r2SCAN predicts that substitutional Ga on the Sn site (Ga_Sn) in intermetallic Cu2Sn (space group P4/nmm) (on 1 of 8 sublattice sites) has a lattice constant a of 3.865 Å, a lattice constant c of 6.192 Å, a mean distance from the doped site to its 9 nearest neighbours of 2.651 Å and a change in volume per atom of -1.769 %.
r2SCAN predicts that HfZr3N2 (space group P-3m1) has a lattice constant a of 6.540 Å and a lattice constant c of 5.238 Å.
HSE06 gives Rb2NaAs (rubidium sodium arsenide) (space group P6_3/mmc) a lattice constant a of 5.432 Å, a lattice constant c of 11.39 Å, a density of 3.067 g/cm³, a mean distance to the nearest neighbour of 3.385 Å and a shortest distance between two atoms of 3.136 Å.
r2SCAN gives GaAl6P4As3 (space group R3m) a lattice constant a of 3.931 Å and a lattice constant c of 67.42 Å.